With r²SCAN+D3(BJ)-ATM, we obtain for a neutral Sc-on-Mg antisite (ScMg) (site 1 of 2) in Mg3Sc4Hf (P4/mmm) (32-atom supercell) a near-Fermi-level density of states (DOS, window half-width ≈ 0.4 eV) of 1.044 states/eV per atom.
With PET-OMat-S (machine-learned potential), we obtain for MgAg2GeSe4 (I-4) (remark: without LO-TO splitting) a highest optical phonon frequency at Γ of 264 1/cm.
With PBEsol, we obtain for Ti3Cu2 (I4/mmm) a near-Fermi-level density of states (DOS, window half-width ≈ 0.2 eV) of 1.077 states/eV per atom, an isotropic shear modulus μ (Hill approximation) of 57.39 GPa, a VRH-averaged elastic modulus E of 151.1 GPa, an elastic stiffness coefficient c11 of 185.7 GPa, an elastic stiffness coefficient c12 of 108.8 GPa and an elastic stiffness coefficient c13 of 117.1 GPa.
With PBEsol, we obtain for WC-type NbN (P-6m2) a near-Fermi-level density of states (DOS, window half-width ≈ 0.4 eV) of 0.157 states/eV per atom.
With r2SCAN, we obtain for Fe2Co4CGe2 (I4/mmm) (remark: doubtful: it includes the strain energy of another functional's geometry) a heat of formation of 0.17 eV/atom.
Calculations on a (010) slab of Ti2WCu4Al (P21/m) (6.7 Å thick film) with r2SCAN yield an average distance from each atom to its closest neighbor of 2.484 Å, a vertical distance between the film's topmost and bottommost nuclei of 5.032 Å and a shortest nearest-neighbor distance of 2.426 Å.
With r²SCAN+rVV10, we obtain for a (100) slab of Hf2TaSi2 (P4/mbm) (6.8 Å thick film) a surface energy γ of 3.03 J/m².
With LDA, we obtain for a (110) slab of RhNi3Si2 (Pmc21) (9.6 Å thick film) an electron work function of 4.92 eV.
Calculations on a (100) slab of Ba2TaS2Se2 (I4/mmm) (7.2 Å thick film) with r2SCAN yield a near-Fermi-level density of states (DOS, window half-width ≈ 0.2 eV) of 0.412 states/eV per atom.
Calculations on an As dopant on a P site (AsP) in BaMg2P2O8 (R-3) (with 12.5% arsenic) with HSE06 yield a calculated largest gap near E_F of 6.972 eV and a calculated energy gap between occupied and unoccupied states of 6.972 eV.
With WC, we obtain for the (111) surface of K2Po (Fm-3m) (19.1 Å film) (remark: doubtful: it includes the strain energy of another functional's geometry) a surface energy γ of 0.13 J/m².
Calculations on a (100) slab of CoNi2Cu (I4/mmm) (5.2 Å thick film) with EAM (force field) yield a surface energy γ of 1.83 J/m².
With r²SCAN+rVV10, we obtain for SrPb2Br6 (C2/m) a harmonic mean of the directional hole effective masses of 1.840 mₑ.
Calculations on a neutral H interstitial in NaAcFeH6 (P3m1) (27-atom cell) with PBE0-1/3 yield a calculated largest gap near E_F of 2.937 eV, a calculated energy gap between occupied and unoccupied states of 0.000 eV, a total spin moment per cell of 1 Bohr magnetons and a maximum atom-resolved spin moment of 0.495 Bohr magnetons.
With PET-OMAD-S+D3(BJ) (machine-learned potential), we obtain for Mg3CdSeTe3 (Amm2) an isotropic shear modulus μ (Hill approximation) of 9.72 GPa, a VRH-averaged elastic modulus E of 27.07 GPa, a Γ-point frequency of the computational cell's topmost phonon branch of 291.0 1/cm, an excess enthalpy over a mechanical mixture of Amm2 Cd4SeTe3 and Amm2 Mg4SeTe3 of 13.57 meV/atom, a Poisson's ratio (Hill) of 0.392 and a longitudinal wave velocity of the polycrystalline aggregate of 3.534 km s⁻¹.
With r2SCAN, we obtain for a (001) slab of NbPtSi (Pnma) (7.4 Å thick film) a surface energy γ of 2.31 J/m².
Calculations on a neutral As monovacancy (VAs) (site 1 of 3) in Ga3NAs2 (Pmm2) (24-atom cell, μ_i = μ_i(pure element)) with r2SCAN yield a defect formation energy of 2.59 eV.
Calculations on a (100) slab of Hf2Rh2Au (P4/mbm) (11.0 Å thick film) with r²SCAN+SOC (remark: doubtful: it includes the strain energy of another functional's geometry) yield a surface energy γ of 1.83 J/m².
Calculations on ScZr2NbC4 (Imma) with r2SCAN yield a cell parameter a of 6.554 Å, a b of 9.241 Å, a c-axis length of 6.549 Å, a density ρ of 6.168 g/cm3, an average distance from each atom to its closest neighbor of 2.308 Å and a mean bond length at the Zr site for 6-fold coordination of 2.312 Å.
Calculations on Mg5RhCu4 (P4/mmm) with r²SCAN+rVV10 yield a near-Fermi-level density of states (DOS, window half-width ≈ 0.4 eV) of 0.292 states/eV per atom.
Calculations on MgScPt (P-62m) with r2SCAN yield a heat of formation of -0.95 eV/atom.
Calculations on an isolated sheet of HfPt4S4Se6 (Cm) (2L) with optB88-vdW yield an electron effective mass of 0.58 mₑ.
With HISS+SOC, we obtain for a sheet of ScSe2 (P-1) (1 layer) an electron effective mass of 0.82 mₑ.
With SevenNet-l3i5+D3(BJ) (machine-learned potential), we obtain for a neutral P monovacancy (VP) (site 6 of 6) in In3GaAl2P6 (Cm) (36-atom cell, μ_i = μ_i(pure element)) a defect formation energy of 2.12 eV.
With r2SCAN, we obtain for Ir substituting for Sr in SrCu2O2 (I41/amd) (10% Ir) an avg. dopant–NN distance (6 neighbors) of 2.913 Å and a relative change in volume per atom of 1.558 %.
With PBEsol, we obtain for a neutral Mo-on-Ta antisite (MoTa) (site 4 of 5) in Ta7Mo (Pmmm) (32-atom supercell) a near-Fermi-level density of states (DOS, window half-width ≈ 0.4 eV) of 1.128 states/eV per atom.
Calculations on Pt8Ni (I4/mmm) with HSE06 yield a near-Fermi-level density of states (DOS, window half-width ≈ 0.2 eV) of 0.796 states/eV per atom, a spin polarisation near the Fermi level of -30.58 % and a maximum atom-resolved spin moment of 1.256 Bohr magnetons.
With r2SCAN, we obtain for the (001) surface of ZrPtGa2 (Pnma) (19.7 Å film) an electron work function of 4.02 eV.
With PBEsol, we obtain for CaCuZnAl (R3m) an elastic stiffness coefficient c13 of 22.33 GPa, an elastic stiffness coefficient c33 of 72.15 GPa, an elastic stiffness coefficient c44 of 21.86 GPa, a Poisson's ratio (Hill) of 0.246, a longitudinal wave velocity of the polycrystalline aggregate of 4.999 km s⁻¹ and an isotropic aggregate V_S of 2.901 km s⁻¹.
With r2SCAN, we obtain for a (0001) slab of Au2Cu3 (R-3m) (14.3 Å thick film) a near-Fermi-level density of states (DOS, window half-width ≈ 0.2 eV) of 0.302 states/eV per atom.
With HSE06+D3(BJ), we obtain for a neutral Te monovacancy (VTe) (next to 1 S, 3 Sb and 2 Te) in InSb3S2Te4 (P1) (30-atom cell, μ_i = μ_i(pure element)) (remark: doubtful: it includes the strain energy of another functional's geometry) a defect formation energy of 1.66 eV.
With HSE06, we obtain for a slab cut parallel to the (110) plane of Mn2Fe3Co2 (slab thickness of about 11 Å, indexed in the ordered cell, Co atoms nearest the surface replaced with Pd) a calculated band-gap energy of 0.00 eV.